With r²SCAN+D3(BJ), we obtain for Mo₂VWSe₈ (Cm, No. 8) (remark: doubtful: it includes the strain energy of another functional's geometry) an E_mix (ref. WV₃Se₈ and WMo₃Se₈, both Cm) of 15.95 meV per atom.